DFT results

## monoclinic C8H18N2S4 in C2/m, no. 12
r2SCAN+D3(BJ) results
computed smallest direct gap: 2.272 eV

## Hf4ZrSe10, 2D slab, both in-plane lattice constants changed by +0.75%
HISS+SOC results
computed smallest direct gap: 2.340 eV

## orthorhombic V6Cr5Tl in Immm, no. 71
HSE06 hybrid DFT results
computed band gap: 0.0 eV

## tetragonal AgCuHgSiS4 in I-4, no. 82
PET-OMAD-S+D3(BJ) (machine-learned potential) results
lowest optical phonon at the zone centre (negative if imaginary): 29.60 cm⁻¹

## monoclinic CrMn2I6 in C2/m, no. 12
vdW-DF results
largest spin moment on one atom: 4.488 μB

## Ni6CuAgGa4 in I4/mmm, +3% biaxial strain in the (100) plane
r2SCAN+rVV10 results
computed band gap: 0.0 eV

## tetragonal GeTi2C2Sn in I-4m2, no. 119, at the lattice parameters of GeSi2C2Sn
HSE06 hybrid DFT results
computed band gap: 0.0 eV

## TaCu in R-3m
PET-MAD-S 1.6 (machine-learned potential) results
elastic Debye temperature: 222.2 K